First-principles data

Cu2ZnSiSe3Te (Cm), neutral Zn-on-Si antisite, 32-atom cell by DFT (r2SCAN) => mean outward shift of the defect site's first shell of neighbours 0.093 Å, largest shift of a host atom 0.144 Å
hexagonal Y2RhSi3 (#194), substitutional Lu on the Y site (next to 12 Si), 1 in 8 by DFT (r2SCAN) => density of states within about 0.4 eV of the Fermi level 0.289 states/eV per atom